Calculated properties

Within DFT (PBEsol), monoclinic Ni4CuSn in C2/m is found to have a formation energy from the elements of -0.10 eV/atom.

Within RS-DDH, C17H22O5S in P1 (at 1.5 GPa) is found to have a calculated E_gap of 5.91 eV.

Within QSGW, hexagonal KYO2 in P6_3/mmc is found to have a calculated E_gap of 7.37 eV.

Within DFT (r2SCAN), trigonal AuNi2InSb in P3m1 is found to have a B_0 of 125 GPa.